Computed values

crystal  symmetry  theory  result
calcium iron molybdenum oxide (Ca2FeMoO6)  C2/m  r²SCAN+U  main component V$_{zz}$ of the EFG tensor at Ca -2.72 ×10²¹ V/m²; EFG asymmetry parameter η at the Ca site 0.52; magnitude of C$_{Q}$(Ca) 2.68 MHz; highest nuclear quadrupole resonance frequency of calcium 0.558 MHz; main component V$_{zz}$ of the EFG tensor at Fe 16.2 ×10²¹ V/m²; EFG asymmetry parameter η at the Fe site 0.11
NiCrV4O12  P1  r²SCAN+U  main component V$_{zz}$ of the EFG tensor at Ni -3.07 ×10²¹ V/m²; EFG asymmetry parameter η at the Ni site 0.12; magnitude of C$_{Q}$(Ni) 12.0 MHz; highest nuclear quadrupole resonance frequency of nickel 6.03 MHz; main component V$_{zz}$ of the EFG tensor at Cr -4.57 ×10²¹ V/m²; EFG asymmetry parameter η at the Cr site 0.16